Computed values

formula  system  theory  remark  result
(Li, Ta) co-doped layered hexagonal GaN with 12.5% Li and 12.5% Ta on the cation sites, layers held flat  zero external stress, random alloy modelled by one Ga36Li6Ta6N48 SQS  r2SCAN+rVV10  -  average QTAIM atomic charge of Ga 1.69 e; average QTAIM atomic charge of Ta 2.54 e; average QTAIM atomic charge of Li 0.88 e; average QTAIM atomic charge of N -1.69 e
(Li, Ta) co-doped layered hexagonal GaN with 16.7% Li and 16.7% Ta on the cation sites, layers held flat  zero external stress, random alloy modelled by one Ga32Li8Ta8N48 SQS  r2SCAN+rVV10  -  average QTAIM atomic charge of Ga 1.69 e; average QTAIM atomic charge of Li 0.88 e; average QTAIM atomic charge of Ta 2.54 e; average QTAIM atomic charge of N -1.69 e
P21/c ZrO2 with 12.5% of the cations replaced by Ga, charge-balanced by O vacancies at 3.12% site concentration  in-plane cell vectors of the polar phase's (111) plane scaled by 0% biaxial strain, own orientation of lowest energy, one special quasi-random Zr28Ga4O62 cell  r2SCAN+rVV10  the monoclinic phase is strongly distorted  average QTAIM atomic charge of Ga 1.99 e; average QTAIM atomic charge of Zr 2.68 e; average QTAIM atomic charge of O -1.34 e
(Ca, Ge) co-doped layered hexagonal GaN with 12.5% Ca and 12.5% Ge on the cation sites, layers held flat  zero external stress, random alloy modelled by one Ga36Ca6Ge6N48 SQS  r2SCAN+rVV10  -  average QTAIM atomic charge of Ga 1.68 e; average QTAIM atomic charge of Ge 2.07 e; average QTAIM atomic charge of Ca 1.43 e; average QTAIM atomic charge of N -1.69 e